DFT results

Crystal  System  Method  Si-O Wiberg bond order (bond to the leaving group)  Intrinsic atomic orbital charge on the central Si [e]  Intrinsic atomic orbital charge on the leaving O [e]  Si-F Wiberg bond order (new bond)
intermediate formed during Si–O scission of Si(OSiH₃)₂(OCH₃)-OSiH₃ (SiO₂ model cluster) by HF₂⁻ in water  3 further explicit waters, etchant at 1 mol/L, associative path; at this point: adduct  ωB97M-V/SMD//B3LYP-D4  0.67  1.88  -1.00  0.46